First-principles data

Task: estimate the r2SCAN-L result for neutral Ag on the Pd site (site 4 of 4) in Pt2Pd9Ag [P4/mmm, no. 123] (24-atom cell).
Answer: electronic density of states near the Fermi level (within about 0.4 eV) 1.438 states/eV per atom